Computed values

Calculations on gaseous Pt(PF3)3 with PBE0-D3(BJ) yield a R(Pt-P), central atom-ligand of 2.208 Å, an intrinsic atomic orbital (IAO) charge of the central Pt atom of -0.03 e and a Bader charge of the central Pt atom of -0.33 e.

With PBE0-D3(BJ), we obtain for gaseous Pt(PMe3)3 a R(Pt-P), central atom-ligand of 2.251 Å, an intrinsic atomic orbital (IAO) charge of the central Pt atom of -0.14 e and a Bader charge of the central Pt atom of -0.55 e.

With ωB97X-D3(BJ), we obtain for gaseous Pt(PF3) (name: (trifluorophosphine)platinum) an internuclear separation R(Pt–P) of 2.050 Å.

Calculations on gaseous Pt(PF3)4 with PBE0-D3(BJ) yield a R(Pt-P), central atom-ligand of 2.226 Å, an intrinsic atomic orbital (IAO) charge of the central Pt atom of 0.20 e and a Bader charge of the central Pt atom of -0.49 e.

Calculations on gaseous Pt(PF3)4⁺ (doublet, cation of: tetrakis(trifluorophosphine)platinum) with ωB97X-D3(BJ) yield a distance between the central Pt atom and a coordinating P atom of 2.278 Å, a smallest P–Pt–P bond angle of 95 ° and a widest angle at platinum between two Pt–P bonds of 143 °.